Computed values

Compound	Symmetry	Case	Functional	Result
Pt2CuAl3	P4/mmm	-	DFT-LDA	density of electronic states g(E) within roughly 0.4 eV on either side of the Fermi level 0.289 states/eV per atom
WTiAl10	P312	-	HSE06 hybrid DFT	density of electronic states g(E) within roughly 0.4 eV on either side of the Fermi level 0.389 states/eV per atom
antiperovskite Ti3AlN	-	-	HISS	density of electronic states g(E) within roughly 0.4 eV on either side of the Fermi level 0.625 states/eV per atom; highest Γ-point phonon frequency of the simulation cell 662.0 1/cm
Sc4TiVPd6	C2/m	-	DFT (PBEsol)	density of electronic states g(E) within roughly 0.4 eV on either side of the Fermi level 0.918 states/eV per atom; spin polarization near EF 12.40 %; largest single-site spin moment (m_max) 2.353 μ_B
TaMo2	P4/mmm	-	r2SCAN meta-GGA	density of electronic states g(E) within roughly 0.4 eV on either side of the Fermi level 0.522 states/eV per atom
TaNb2C3	P-62c	-	rSCAN	density of electronic states g(E) within roughly 0.4 eV on either side of the Fermi level 0.555 states/eV per atom
ordered Zr0.5Ti0.5Te2	P2/m	-	HSE06+D3(BJ)	density of electronic states g(E) within roughly 0.4 eV on either side of the Fermi level 0.273 states/eV per atom
TaNb3V4Al4	Pmm2	(001)-plane biaxial strain: +1%	r2SCAN+SOC	density of electronic states g(E) within roughly 0.4 eV on either side of the Fermi level 0.826 states/eV per atom; elastic strain energy 2.835 meV atom⁻¹; half-trace of the in-plane stress tensor (compression negative) 2.965 GPa
Nb2Rh2In	I4/mmm	-	r2SCAN+rVV10	density of electronic states g(E) within roughly 0.4 eV on either side of the Fermi level 0.807 states/eV per atom
YScB4	Pmmm	m/n superlattice, m = 1, n = 1	HSE06 hybrid DFT	density of electronic states g(E) within roughly 0.4 eV on either side of the Fermi level 0.240 states/eV per atom
SrAuIn	P-1	-	DFT (PBEsol)	density of electronic states g(E) within roughly 0.4 eV on either side of the Fermi level 0.537 states/eV per atom; highest Γ-point phonon frequency of the simulation cell 144.1 1/cm
Mn6GaSn2Si3	Cmmm	under an applied pressure of 8 GPa	r2SCAN meta-GGA	density of electronic states g(E) within roughly 0.4 eV on either side of the Fermi level 0.770 states/eV per atom; spin polarization near EF -43.25 %; largest single-site spin moment (m_max) 1.896 μ_B
Al3In5	Amm2	-	DFT (PBEsol)	density of electronic states g(E) within roughly 0.4 eV on either side of the Fermi level 0.463 states/eV per atom; highest Γ-point phonon frequency of the simulation cell 169.3 1/cm
ordered Hf5Zn0.5Cd0.5	I4/mmm	-	r2SCAN meta-GGA	density of electronic states g(E) within roughly 0.4 eV on either side of the Fermi level 1.019 states/eV per atom; highest Γ-point phonon frequency of the simulation cell 155.9 1/cm; Hf5Zn–Hf5Cd mixing energy (P4/mmm endmembers as reference) 15.60 meV atom⁻¹
Ba3MgO	Pm-3m	-	HSE06 hybrid DFT	density of electronic states g(E) within roughly 0.4 eV on either side of the Fermi level 0.766 states/eV per atom
Ga6N2Sb3As	P1	-	r2SCAN meta-GGA	density of electronic states g(E) within roughly 0.4 eV on either side of the Fermi level 0.097 states/eV per atom; highest Γ-point phonon frequency of the simulation cell 592.2 1/cm; Ga3NAs2–Ga3NSb2 mixing energy (Imm2 endmembers as reference) 16.76 meV atom⁻¹